Simulation summary

Formula  System  Method  Remark  Mean Gd Born charge Z* parallel to a [e]  Site-averaged b-axis Born effective charge of gadolinium [e]  Average Born effective charge of Gd along the c axis [e]  Mean Sc Born charge Z* parallel to a [e]  Site-averaged b-axis Born effective charge of scandium [e]  Average Born effective charge of Sc along the c axis [e]
perovskite GdScO3  (001) film at +2% biaxial strain, space group P21/m, pseudocubic axes a ≤ b  PBEsol on r²SCAN+rVV10 geometries  not checked against measurements  4.05  3.48  4.04  4.01  3.92  4.17